Calculated properties

With WC, we obtain for Sn2Ge2SeS2Te (Pm) (Pm order with 22% unlike pairs) (remark: doubtful: it includes the strain energy of another functional's geometry) an energy relative to the Pm order with 67% unlike pairs of -4.608 meV/atom.